Computed values

With r2SCAN+rVV10, we obtain for the reaction O-H* + SiH3(NSi2H6) → O-SiH3* + disilazane (first ligand exchange) on hydroxylated (101) surface of α-cristobalite SiO2, 4.9 OH nm⁻², all single silanols (1.63 nm² cell) a length of the new Si-O bond in the product of 1.63 Å.